Calculated properties

AlFeCo2 (space group P4/mmm)
functional: SevenNet-0 (machine-learned potential)
atomic volume: 12 Å3/atom

Bi2Te2S, freestanding sheet, parallel bilayer, Te-on-Te stacking
functional: r2SCAN+D3(BJ)
conduction band minimum below the vacuum level: 4.4 eV

K4Cl2IBr (space group P2/m), (1+1) SL
functional: PBEsol+D3(BJ)
atomic volume: 32 Å3/atom

GeBi2SeTe3, freestanding sheet
functional: LAK
remark: doubtful
conduction band minimum below the vacuum level: 4.0 eV

SbGaSe2S, freestanding sheet, 180°-twisted bilayer, Se-on-S stacking
functional: r2SCAN+rVV10
remark: doubtful: it includes the strain energy of another functional's geometry
interlayer binding energy of the bilayer: 0.173 J/m2

SnPbSi2CGe3 (space group Pm), 2 + 2 superlattice
functional: SCAN
formation energy: 0.3 eV atom⁻¹

NbWSe2S2 (space group P3m1), (2+2) SL
functional: DFT-r2SCAN
calculated bandgap: 0.0 eV

Cu3Se2 (space group P4mm)
functional: PET-OMat-S (machine-learned potential)
formation energy: -0.1 eV atom⁻¹
measured: Cu3Se2 (P-421m): formation enthalpy = -96.8 kJ/mol (298 K)

ordered Zr0.5Ti0.5Br, freestanding sheet, 180°-twisted bilayer, Br-on-Ti stacking
functional: PBE+D3(BJ)
remark: doubtful
work function Φ: 4.1 eV

tungsten(IV) oxide (WO2), freestanding sheet, two monolayers stacked with a 180° twist, oxygen above oxygen
functional: PBE0@PBE
conduction band minimum below the vacuum level: 4.2 eV

Co2Ni2Si3Ge (space group Pm), 1 + 1 superlattice
functional: GFN1-xTB (tight binding)
atomic volume: 13 Å3/atom

Pd3CoSe2Te2 (space group P3m1)
functional: DFT-PBE
unit-cell parameter a: 3.975 Å
c: 11.34 Å
density: 8.470 g/cm3
average distance from each atom to its closest neighbor: 2.652 Å
average nearest-neighbor distance around Se (CN = 6): 2.690 Å